First-principles data

Formula	Space group	System	Method	Remark	Result
diamond cubic silicon	Fd-3m, no. 227	Sn–Zn complex (SnSi–ZnSi), in its lowest form at each charge	HSE06	-	trap level Et − Ev (-1/-2) 0.94 eV; d(ET − EV)/dp, -1/-2 level 0 meV/GPa; linear pressure coefficient of E_CBM − ε(-1/-2) -18 meV/GPa
H_ad–Ru_Mo complex, free-standing 2H-phase MoS2 single layer	-	-	r2SCAN+rVV10	such values missed their lab check	trap level Et − Ev (+1/0) 0.83 eV; donor ionization energy (+1/0) 0.94 eV; (+1/0) transition level referenced to vacuum -5.33 eV; acceptor ionization energy (0/-1) 1.68 eV; trap depth Ec − Et (0/-1) 0.09 eV; (0/-1) transition level referenced to vacuum -4.48 eV
MgZn3Se4	P-43m	interstitial Ti, an ordered alloy	r2SCAN with HSE06 band edges	a lower state may be missing; less sure for a partly filled d or f shell; an unsure finite-size correction; a charge may not be stable; the host's gap may be too narrow	trap level Et − Ev (+3/+2) 0.38 eV; trap depth Ec − Et (+3/+2) 2.26 eV
amorphous GeO2 with one added Ni atom	-	mean over cells' lowest sites	r2SCAN+rVV10 on r2SCAN geometries	not checked against measurements; a learned potential made the glass; charge or spin leaves the guest in some cells; inside a band	acceptor ionization energy (0/-1) 4.20 eV